Computed values

## α-cristobalite SiO2(101) with 4.9 single silanols per nm², band of the Si-O stretch of OH bonded to Si (one mode per cell) at the reacting site after the step O-HfCl3* + H2S → O-HfCl2(SH)* + HCl (earlier: HfCl4 binds at O-H and loses Cl as HCl), 1.6 nm² cell
DFT (PBEsol) results
remark: the product may have lower forms
mean length of the stretching bonds: 1.624 Å

## hydroxylated α-Al2O3(0001), with 15.3 bridging OH per nm², band of the symmetric Si-O stretch of O bonded to C and Si (the lower in wavenumber of 2 such; one mode per cell) at the reacting site after the step O-H* + SiPh(OMe)3 → O-SiPh(OMe)2* + MeOH, 1.4 nm² cell
DFT (PBEsol) results
remark: the product may have lower forms
mean length of the stretching bonds: 1.665 Å

## NH₂/NH-terminated β-Si₃N₄(101̄0) (4.5 NH₂ nm⁻², 4.5 NH nm⁻²), band of the free N-H stretch of hydrogen-bonded NH2 bonded to Hf and Si (one mode per cell) at the reacting site after the step N-H* + HfCl4 → N-HfCl3* + HCl, in-plane cell area of 1.3 nm²
DFT (PBEsol) results
remark: the product may have lower forms
mean length of the stretching bonds: 1.028 Å